First-principles data

Formula	Symmetry	System	Method	Remark	Result
Cu	Fm-3m	Pb impurity on the (111) surface, close-packed A step (square microfacet), unreconstructed vicinal (557) surface, terrace width 12.4 Å, one Pb per 7.6 Å of step length	RPBE on rescaled PBEsol geometries	the same calculation in r2SCAN+rVV10 missed its lab check; sensitive to the k-mesh	binding energy to the step (from its best terrace site to its best step site, positive if it gathers at steps) 0.30 eV; change in the step energy per length (on moving the Pb from the terrace to the step) -38 meV/Å; log10 of the ratio of its best step site's occupancy to its best terrace site's (dilute Boltzmann estimate at 25 °C) 5.1; log10 of the ratio of its best step site's occupancy to its best terrace site's (dilute Boltzmann estimate at 200 °C) 3.2; log10 of the ratio of its best step site's occupancy to its best terrace site's (dilute Boltzmann estimate at 400 °C) 2.2
W	Im-3m	Cl adatom on the (110) surface, (5 4 -1) vicinal without reconstruction, 11.6 Å wide terraces separated by steps running along [1-11], Cl–Cl spacing 8.2 Å parallel to the steps	RPBE on rescaled PBEsol geometries	the same calculation in r2SCAN+rVV10 missed its lab check	binding energy to the step (from its best terrace site to its best step site, positive if it gathers at steps) 0.71 eV; change in the step energy per length (on moving the Cl from the terrace to the step) -86 meV/Å; log10 of the ratio of its best step site's occupancy to its best terrace site's (dilute Boltzmann estimate at 25 °C) 12.1; log10 of the ratio of its best step site's occupancy to its best terrace site's (dilute Boltzmann estimate at 200 °C) 7.6; log10 of the ratio of its best step site's occupancy to its best terrace site's (dilute Boltzmann estimate at 400 °C) 5.3